| Formula | System | Functional | Remark | ⁶⁷Zn quadrupole coupling constant (C_Q) [MHz] |
|---|---|---|---|---|
| amorphous InGaZnO4 (cooled at 3 K/ps) | Zn atom (bonded to 4 O; 3.93 Å from the defect) at an O vacancy (charge 0; the missing O was bonded to 1 Ga and 3 Zn; nearest metals Ga at 1.6 Å, Zn at 1.8 Å, Zn at 1.8 Å, Zn at 3.1 Å and Ga at 3.4 Å) | LAK on r²SCAN geometries | such values missed their lab check; a learned potential made the glass; the sign means little, as η is near 1 | 19.6 |